Simulation summary

We ran r²SCAN on MgAl8 in I4/mmm and found that its absorption cross section per unit volume of a small sphere in water from 400 to 700 nm is 3.1 μm²/μm³ and its absorption cross section per unit volume of a small sphere in water from 700 to 1350 nm is 1.1 μm²/μm³.
When Hf₄WZn₃ in P4/mmm, #123 is calculated with r²SCAN, the absorption cross section per unit volume of a small sphere in water from 400 to 700 nm is 12 μm²/μm³ and the absorption cross section per unit volume of a small sphere in water from 700 to 1350 nm is 5.4 μm²/μm³.